First-principles data

trigonal F6 Ga1 In1 Ni1 (P312), (11-22) facet, F-terminated, with NiInGaF4 beneath, from the bulk band edges; r2SCAN+U; E_vac − E_CBM 3.0 eV
Y5Mg24 (I-43m), (211) surface, ending in 2 Mg over Y2Mg2; r2SCAN; workfunction 3.4 eV
cubic ordered Si0.5Ge0.5 (F-43m), interstitial tin diffusion, ordered zinc-blende, 2+ charge state; HSE06 (remark: In r2SCAN, at the highest saddle, a mostly empty level lies below the host's valence edge, so the defect may not quite hold this charge there; At the highest saddle the closed shell isn't the lowest electronic state); barrier to long-range migration in three dimensions 1.71 eV
tetragonal Ag1 Ga1 Hg2 S4 (I-42m), V(Hg) center; r2SCAN with HSE06 band edges (remark: further charges may be stable); transition level (4+/2+) above Ev 0.10 eV; transition level (4+/2+) below Ec 1.09 eV; transition level (2+/−) above Ev 0.47 eV; transition level (2+/−) below Ec 0.72 eV; double acceptor level (−/2−) above Ev 0.50 eV; double acceptor level (−/2−) below Ec 0.69 eV